With RPA, on RPBE's structures, we obtain for the Fe11Si5(100) surface in Pm-3m (sites: 1) an adsorption energy ΔE_ads of S at the random-phase approximation (RPA) level of -2.50 eV.
Calculations on the (100) surface of BiNiSe in P213 (sites: 1) with RPA, on RPBE's structures yield an adsorption energy ΔE_ads of S at the random-phase approximation (RPA) level of -0.01 eV.